DFT results

1. Sb2SeTe2 in P-1, S substituting for Se (3-fold site), 1 in 6: rVV10 calculated energy gap between occupied and unoccupied states 0.047 eV
2. CoFe3Mn, (010) slab, around 8 Å in thickness, indices relative to the ordered structure's axes: HISS calculated band gap 0.0 eV
3. Al3Au2Cu2InTe8 in No. 5: LDA electron band mass 0.05 mₑ
4. V2MoMn in Fm-3m, (110) surface, 8.3 Å film: r2SCAN electronic DOS in a window of about ±0.2 eV centered on the Fermi energy 0.852 states/eV per atom
5. As3In6P2Sb in No. 156, Sn_P (site 1 of 2), substitution level 1/6: r²SCAN-L electronic DOS in a window of about ±0.4 eV centered on the Fermi energy 0.454 states/eV per atom
6. TiCoSi in P-62m, Ni substituting for Co, 1 in 9: MACE-MPA-0 (machine-learned potential) ΔE_sub -0.1 eV
7. BC2CsF8(010) surface in No. 11, 11.3 Å thick layer: AM05 valence band maximum below the vacuum level 6.9 eV
8. CuHfZr2 in No. 123, neutral Cu_Zr, 32-atom cell, μi = μi(pure element): r2SCAN formation energy E_f 0.9 eV
9. CuGe2P3(010) surface in No. 44, 11.3 Å thick layer: LDA electronic DOS in a window of about ±0.2 eV centered on the Fermi energy 0.160 states/eV per atom
10. AuNNiSr2 in No. 123, neutral H_i, 30-atom cell, μi = μi(pure element): PBEsol formation energy E_f -0.1 eV
11. Ca2HfZrSb4 in P2/m, Bi substituting for Sb (next to 3 Ca, 1 Hf and 2 Zr), 1 in 16: HSE06 electronic DOS in a window of about ±0.4 eV centered on the Fermi energy 0.165 states/eV per atom
12. AlInN2 in No. 8: PBEsol calculated widest gap in the density of states around EF 1.293 eV, calculated energy gap between occupied and unoccupied states 1.293 eV; vs experiment: Al0.5In0.5N (alloy, wurtzite, P63mc): optical gap 2.56 eV (film, sputtered on sapphire, degenerate n-type 10^20-10^21 cm-3, Burstein-Moss shifted)